With rMS-RPBEl, we obtain for CuCa₄ [P1̄] a density of states within about 0.4 eV of the Fermi level of 0.915 states/eV per atom.
With r2SCAN+rVV10, we obtain for PdFe₄Hf [F4̄3m] a density of states within about 0.4 eV of the Fermi level of 0.676 states/eV per atom, a spin polarisation near the Fermi level of -55.83 % and a largest spin moment on one atom of 2.634 μB.